DFT results

At the vdW-DF-cx level, Rb5Li6B11O22 (C2) shows a formation energy of -2.4 eV/atom.